First-principles data

PBEsol gives Hf3Ag (space group P4/mmm) an enthalpy of formation of -0.07 eV atom⁻¹.
PET-OMat-S (machine-learned potential) predicts that tetragonal hafnium titanium nitride (HfTi<sub>5</sub>N<sub>6</sub>) (space group P4/mmm, #123) has an enthalpy of formation of -1.77 eV atom⁻¹.
PBEsol predicts that YRhPdIn (space group F-43m) has an enthalpy of formation of -0.74 eV atom⁻¹.
r2SCAN gives hexagonal Rb<sub>2</sub>Ag<sub>2</sub>SeTe (space group P-6m2, #187) an enthalpy of formation of -0.78 eV atom⁻¹.
r2SCAN predicts that Zr2WSi2 (space group P4/mbm) has an enthalpy of formation of -0.78 eV atom⁻¹.
SevenNet-0 (machine-learned potential) predicts that orthorhombic Ga<sub>3</sub>AlP<sub>3</sub>As (space group Amm2, #38) has an enthalpy of formation of -0.46 eV atom⁻¹.
PET-OMat-S (machine-learned potential) gives AuAg2Sn (space group P4/mmm) an enthalpy of formation of -0.05 eV atom⁻¹.
r²SCAN+rVV10 gives tetragonal calcium cobalt ruthenium germanide (CaCoRuGe<sub>2</sub>) (space group I-4m2, #119) an enthalpy of formation of -0.48 eV atom⁻¹.
MACE-MPA-0 (machine-learned potential) gives Ti3Ag (space group P4/mmm) an enthalpy of formation of -0.01 eV atom⁻¹.
HSE06 predicts that SiGe2P4 (space group Fd-3m) has an enthalpy of formation of 0.25 eV atom⁻¹.
TM gives tetragonal potassium lithium magnesium sulfide (KLiMgS<sub>2</sub>) (space group I-4m2, #119) an enthalpy of formation of -1.43 eV atom⁻¹.
LDA gives monoclinic copper cadmium aluminum sulfide (CuCdAlS<sub>3</sub>) (space group Cm, #8) (remark: doubtful: it includes the strain energy of another functional's geometry) an enthalpy of formation of -0.82 eV atom⁻¹.